Within HSE06, scandium on the hafnium site (Sc_{Hf}) in HfZrO4 (No. 7) (polar orthorhombic phase, Hf and Zr in alternate (001) planes, charge 0, spin 1/2, about C1 symmetry, nucleus: Zr with 7 O at 2.02 to 2.27 Å, 2.27 Å from the atom with the most spin) (remark: a lower, rearranged state exists; the isotropic part is numerically unsure by about 3 MHz; the isotropic part lacks core polarization) is found to have a principal ⁹¹Zr hyperfine value (smallest in size) of 7.99 MHz, a principal ⁹¹Zr hyperfine value (middle in size) of 8.12 MHz and a principal ⁹¹Zr hyperfine value (largest in size) of 8.84 MHz.